Calculated properties

PtZrSi (F4̄3m) was studied in DFT (PBE), where its density equals 9.082 g/cm³, its mean distance to the nearest neighbour equals 2.653 Å, its lattice constant a equals 6.126 Å and its mean distance from the Zr site to its 4 nearest neighbours equals 2.653 Å.
Ge₂Sb₂S₅ (Cm) was studied in r2SCAN meta-GGA, where its density equals 4.220 g/cm³, its mean distance to the nearest neighbour equals 2.484 Å, its lattice constant a equals 12.28 Å, its lattice constant b equals 5.477 Å, its lattice constant c equals 8.614 Å and its β of the conventional cell equals 131.8 °.
Within DFT (PBEsol), Ir2CoNiAl4 (P4/mmm) is found to have a density of 10.04 g/cm³, a mean distance to the nearest neighbour of 2.531 Å, a lattice constant a of 5.883 Å, a lattice constant c of 2.916 Å and a mean distance from the Ir site to its 8 nearest neighbours of 2.540 Å.
Within DFT (PBE), AlGa₂InO₆ (R3) (R3 order with 77% unlike pairs) is found to have a density of 5.966 g/cm³, a mean distance to the nearest neighbour of 1.955 Å, a lattice constant a of 5.126 Å and a lattice constant c of 27.69 Å.
Hf4W2SiGeO16 (P-4m2) was studied in DFT (PBEsol), where its density equals 8.348 g/cm³, its mean distance to the nearest neighbour equals 1.839 Å, its lattice constant a equals 6.667 Å, its lattice constant c equals 6.437 Å and its mean distance from the W site to its 4 nearest neighbours equals 1.858 Å.
Within DFT (PBEsol), HfGe₃O₈ (C2/m) is found to have a density of 7.088 g/cm³, a mean distance to the nearest neighbour of 1.918 Å, a lattice constant a of 9.007 Å, a lattice constant b of 6.002 Å, a lattice constant c of 4.545 Å and a β of the conventional cell of 91.00 °.
Within r2SCAN meta-GGA, Rb₆SbPTe₈ (Amm2) is found to have a density of 4.054 g/cm³, a mean distance to the nearest neighbour of 2.975 Å, a lattice constant a of 13.20 Å, a lattice constant b of 11.79 Å, a lattice constant c of 8.880 Å and a mean distance from the Rb site to its first shell of neighbours of 4.172 Å.
Within DFT (PBE), AlMo₄Se₈ (F4̄3m) (started as Imm2) (remark: doubtful: the cell's symmetry or starting geometry may have kept it from a lower structure) is found to have a density of 6.376 g/cm³, a mean distance to the nearest neighbour of 2.455 Å, a lattice constant a of 10.28 Å and a shortest distance from Mo to another atom of 2.475 Å.
SnAgCu₂ (Fm3̄m) (+0.75% biaxial strain in the (001) plane) was studied in r2SCAN meta-GGA, where its density equals 9.350 g/cm³, its mean distance to the nearest neighbour equals 2.733 Å, its shortest distance from Ag to its first shell of neighbours equals 2.733 Å, its longest distance from Ag to its first shell of neighbours equals 2.733 Å and its strain normal to the (001) plane equals -1.215 %.
PbGe11 (P3m1) was studied in DFT (PBE), where its density equals 5.499 g/cm³, its mean distance to the nearest neighbour equals 2.525 Å, its lattice constant a equals 4.126 Å, its lattice constant c equals 20.61 Å and its mean distance from the Pb site to its 4 nearest neighbours equals 2.696 Å.
Within DFT (PBEsol), Ni₅PdMn₂ (Pmmm) is found to have a density of 9.291 g/cm³, a mean distance to the nearest neighbour of 2.488 Å, a lattice constant a of 3.568 Å, a lattice constant b of 3.579 Å, a lattice constant c of 7.135 Å and a mean distance from the Pd site to its 12 nearest neighbours of 2.558 Å.
AlFe (Pm3̄m) (+2% biaxial strain in the (110) plane) was studied in DFT (PBEsol), where its density equals 5.803 g/cm³, its mean distance to the nearest neighbour equals 2.463 Å, its shortest distance from Al to its first shell of neighbours equals 2.463 Å and its longest distance from Al to its first shell of neighbours equals 2.513 Å. Experimentally, unstrained AlFe (Pm-3m) has a density of 5.56 g/cm³.
Within PBE+D3(BJ), AuCuClI (Pmm2) is found to have a density of 7.441 g/cm³, a mean distance to the nearest neighbour of 2.663 Å, a lattice constant a of 3.941 Å, a lattice constant b of 3.978 Å, a lattice constant c of 6.020 Å and a mean distance from the Cu site to its 8 nearest neighbours of 2.751 Å.
NiGe (Pm3̄m) was studied in DFT (PBE), where its density equals 8.290 g/cm³, its mean distance to the nearest neighbour equals 2.576 Å, its lattice constant a equals 2.974 Å and its mean distance from the Ge site to its 8 nearest neighbours equals 2.576 Å.
Within DFT (PBEsol), AuPdCoFe (Pmmm) is found to have a density of 12.71 g/cm³, a mean distance to the nearest neighbour of 2.673 Å, a lattice constant a of 3.749 Å, a lattice constant b of 3.812 Å, a lattice constant c of 3.824 Å and a mean distance from the Au site to its 12 nearest neighbours of 2.683 Å.
Within DFT (PBEsol), Al₄TeSeP₂ (Fmm2) is found to have a density of 3.756 g/cm³, a mean distance to the nearest neighbour of 2.464 Å, a lattice constant a of 6.228 Å, a lattice constant b of 9.523 Å, a lattice constant c of 11.22 Å and a mean distance from the P site to its 2 nearest neighbours of 2.366 Å.